First-principles data

1. AuF6Fe in P-1, triclinic: r2SCAN+U largest atomic moment 3.90 μB, magnetisation 0.00 T, lead of parallel spins over the best other order -2 meV per magnetic atom